Au solute at the Σ13 (320)/[001] symmetrical tilt grain boundary of fcc Cu (Γ = 1/0.69 atoms/nm²) was studied in GGA-PBEsol (remark: only its sign in r2SCAN was checked against measurements), where its free-surface minus interface segregation energy per solute atom (Rice-Wang, negative = embrittling), with the most stable site on either fracture surface equals 0.05 eV.
Within GGA-PBEsol, B at the [001] Σ13 (510) symmetric tilt grain boundary in bcc W (Γ = 1/0.77 atoms/nm²) (remark: only its sign in r2SCAN was checked against measurements) is found to have a free-surface minus interface segregation energy per solute atom (Rice-Wang, negative = embrittling), with the most stable site on either fracture surface of 0.72 eV.
Within RPBE, Ga at the Σ7 (321)[-111] symmetric tilt grain boundary in bcc Mo (one solute atom per 0.93 nm²) (remark: only its sign in r2SCAN was checked against measurements) is found to have a free-surface minus interface segregation energy per solute atom (Rice-Wang, negative = embrittling), with the most stable site on either fracture surface of -0.91 eV.